hybrid DFT (HSE06) run on Sr2BiAlTe5 (Cmc21) finished: calculated minimum vertical gap between the valence and conduction bands = 1.86 eV, calculated band gap with SOC = 1.24 eV, calculated direct gap E_g,dir with spin-orbit coupling included = 1.37 eV
DFT (r2SCAN) run on YRh6P4 (P-6) finished: product of resistivity and electron mean free path along the least favourable axis = 57.6 ×10⁻¹⁶ Ω m²
DFT (r2SCAN) run on PtZnF5 (C2/c, #15) finished: effective hole mass m_h parallel to [101] = 0.23 m₀
r2SCAN+rVV10 shifted to the HSE06 gap run on PoBr (C2/m, #12) finished: calculated excess of the optical onset over the energy gap = 0.68 eV, direct absorption onset at α = 10 μm⁻¹ = 2.12 eV, coefficient of direct absorption for 589 nm light = 9.7 per μm, ideal PCE at 0.5 μm absorber thickness (direct transitions only) = 17.6 %
DFT (r2SCAN) run on RhCoNb (Cmcm, #63) finished: density of states at the Fermi energy = 0.78 per eV per atom
r2SCAN + spin-orbit coupling run on K2HfP2O8 (P-3, #147) finished: VB spin splitting = 0.00 meV, valence-band spin-splitting coefficient α = 0.00 eV Å, energy separation of the spin-split conduction bands = 0.00 meV, spin-splitting strength α in the conduction band = 0.00 eV Å
DFT (r2SCAN) run on Ti4CNS2 (P-3m1, #164) finished: ħω_p (intraband, unscreened) = 3.75 eV, minimum principal-axis bare plasma energy ħω_p,min = 3.33 eV, first (lowest) plasmon energy = 21.92 eV, negative of the ratio of the real to the imaginary part of the permittivity at 633 nm = 0.00, absorptance averaged over the solar spectrum in the opaque limit = 45 %, visible light transmittance of a 10 nm film = 33 %
DFT (r2SCAN) run on Co2VZr2 (Immm, #71) finished: distance between the nearest vanadium and cobalt atoms = 2.28 Å, distance between the nearest zirconium and cobalt atoms = 2.77 Å
DFT (r2SCAN) run on Ta3C2 (P-3m1, #164) finished: mean atomic volume = 12.8 Å3/atom
DFT (r2SCAN) run on GdKP4O12 (C2/c, #15) finished: electric field gradient (EFG) V_zz at potassium nuclei = -1.28 ×10²¹ V/m², η_Q(K) = 0.37, abs(C_Q) for K = 1.87 MHz, highest ν_NQR(K) = 0.953 MHz, electric field gradient (EFG) V_zz at gadolinium nuclei = -4.23 ×10²¹ V/m², η_Q(Gd) = 0.96
r2SCAN+rVV10 run on In3Te (Imma) finished: absorptive part of the interband relative permittivity at 3 eV = 13, absorptive part of the interband relative permittivity at 5 eV = 4.7
DFT (r2SCAN) run on In2Au8Ca (C2/m, #12) finished: Ca-3d N(E_F) per eV per Ca atom = 0.21, Au-5d N(E_F) per eV per Au atom = 0.064, In-5s N(E_F) per eV per In atom = 0.11, In-5p N(E_F) per eV per In atom = 0.30
DFT (r2SCAN) run on NpGdBa2O6 (Fm-3m, #225) finished: magnetization M = 0.00 μB/atom
r2SCAN+rVV10 run on C7H8N2O2 (Cc) finished: distance between the nearest hydrogen and nitrogen atoms = 1.01 Å, distance between the nearest carbon and hydrogen atoms = 1.08 Å, distance between the nearest oxygen and nitrogen atoms = 1.25 Å, distance between the nearest carbon and nitrogen atoms = 1.34 Å, nearest-neighbour spacing d(C–C) = 1.37 Å
DFT (r2SCAN) run on MoCaSr2N4 (Pmn2_1, #31) finished: mean atomic volume = 18.4 Å3/atom
DFT (r2SCAN) run on Sc2GeSe (Pmmn, #59) finished: second-order elastic constant C11 = 134 GPa, second-order elastic constant C12 = 32.3 GPa, second-order elastic constant C13 = 63.2 GPa, second-order elastic constant C22 = 192 GPa, second-order elastic constant C23 = 29.3 GPa, second-order elastic constant C33 = 144 GPa
DFT (r2SCAN) run on AlZnCuSr (R3m, #160) finished: average volume of strontium atoms by Bader partitioning = 21.9 Å3, average volume of copper atoms by Bader partitioning = 24.3 Å3, average volume of zinc atoms by Bader partitioning = 24.9 Å3, average volume of aluminum atoms by Bader partitioning = 17.1 Å3
DFT (r2SCAN) run on HfSc2B6 (P6/mmm, #191) finished: product of resistivity and electron mean free path along the least favourable axis = 18.1 ×10⁻¹⁶ Ω m²
DFT (r2SCAN) run on Ni2Si (dinickel silicide) (P-62m, #189) finished: second-order elastic constant C11 = 355 GPa, second-order elastic constant C12 = 183 GPa, second-order elastic constant C13 = 187 GPa, second-order elastic constant C33 = 212 GPa, second-order elastic constant C44 = 118 GPa
DFT (r2SCAN) run on Hf2ZrNi4Bi4 (I-42m) finished: bulk modulus divided by modulus of rigidity = 1.79, longitudinal wave speed c_L = 4.14 km/s, transverse speed of sound = 2.34 km/s, Debye velocity = 2.61 km/s, Debye temperature = 280 K, glass limit of κ_lat = 0.64 W m-1 K-1
DFT (r2SCAN) run on Ga6MgLa (Pmm2, #25) finished: product of resistivity and electron mean free path along the least favourable axis = 16.9 ×10⁻¹⁶ Ω m²
r2SCAN+rVV10 run on C19H13N (C2/c) finished: average volume of carbon atoms by Bader partitioning = 10.7 Å3, average volume of hydrogen atoms by Bader partitioning = 6.3 Å3, average volume of nitrogen atoms by Bader partitioning = 16.2 Å3
r2SCAN+U run on WBi3O7 (C2, #5) finished: magnetization M = 0.00 μB/atom
DFT (r2SCAN) run on RuFeTaSc (P4mm, #99) finished: distance between the nearest tantalum and iron atoms = 2.61 Å, distance between the nearest tantalum and ruthenium atoms = 2.70 Å, distance between the nearest scandium and iron atoms = 2.77 Å